DFT results

Formula & Symmetry & Functional & Magnetization M [Bohr magnetons per atom] \\
\hline
Co2CuAl2 & R3m & DFT (PBEsol) & 0.57 \\